{"formula": "gas-phase dissociative ionization e⁻ + tBu-dad → (CH3)3CNCHCNC(CH3)3⁺ + H + 2 e⁻", "case": "parent molecule: 1,4-di-tert-butyl-1,4-diazabutadiene", "xc": "ωB97M-V//ωB97X-D3(BJ)", "thermochemical threshold energy at 0 K [eV]": 9.57}
{"formula": "the reaction CNH2* → NH2* + C* on Mo/N-terminated β-Mo2N(001)", "xc": "harmonic transition-state theory on optB88-vdW//rev-vdW-DF2", "remark": "the same calculation in rev-vdW-DF2 missed its lab check on barriers", "log10 of the forward rate constant in s⁻¹ (200 °C)": 8.0, "log10 of the forward rate constant in s⁻¹ (300 °C)": 8.9, "log10 of the forward rate constant in s⁻¹ (400 °C)": 9.6, "log10 of the backward rate constant in s⁻¹ (300 °C, per site at unit coverages)": 0.3}
{"formula": "gas-phase dissociative electron attachment e⁻ + TiCl4(OMe2) → TiCl3(OMe2)⁻ + Cl", "xc": "PBE0-D3(BJ)//ωB97X-D3(BJ)", "remark": "not checked against measurements", "thermochemical threshold energy at 0 K [eV]": 1.65}
{"formula": "amorphous InGaZnO4 (a-InGaZnO4)", "case": "O atom (bonded to 1 In, 1 Ga and 1 Zn; 2.83 Å from the defect) at interstitial H (charge +1; as a hydroxyl; nearest metals Ga at 2.3 Å, Ga at 2.4 Å, Zn at 2.6 Å, Zn at 2.6 Å and Ga at 2.9 Å)", "xc": "r2SCAN", "remark": "such values missed their lab check; a learned potential made the glass", "quadrupole coupling C_Q of ¹⁷O [MHz]": 3.99, "field-gradient asymmetry η": 0.73}
{"formula": "ZrN", "sg": "Fm-3m, #225", "case": "Ag-on-N substitution", "xc": "r2SCAN", "remark": "not checked against measurements", "solution energy (against bulk Ag and N2) [eV]": 8.36}
{"formula": "near-interface regular oxygen atom, a-HfO2 on a-InGaZnO4", "case": "1.4 Å into the amorphous InGaZnO4 from interface 1, total charge +1, reaction: O-H → H on another O, sought towards the channel's middle", "xc": "r²SCAN + transition-state theory with a kT/h prefactor", "remark": "one path at one site in one model; the products have a lower arrangement; not checked against measurements", "log10 of the zero-point-corrected reverse rate per second (at 125 °C)": 10.9, "log10 of the zero-point-corrected reverse rate per second (at 400 °C)": 12.0}
{"formula": "β-silicon nitride", "case": "Si interstitial (Si_i), charge +2, atom: Si with 4 N at 2.06 to 2.52 Å and 1 Si at 2.62 Å, part of the defect", "xc": "r²SCAN ΔSCF", "remark": "such values missed their lab check; the frozen core may make Si's shifts 10 to 20% too large", "initial-state part of the Si 2p shift (relative to the perfect crystal) [eV]": 1.69}
{"formula": "Mo3Al", "sg": "Pm-3n", "case": "O trapped at a vacancy of Al, O next to 4 Mo", "xc": "r²SCAN+rVV10 on rescaled r²SCAN geometries", "remark": "not checked against measurements", "binding energy of interstitial O to the vacancy (positive if they attract, without zero-point energy) [eV]": 1.77, "binding energy of interstitial O to the vacancy (positive if they attract, with zero-point energy from r2SCAN) [eV]": 1.80}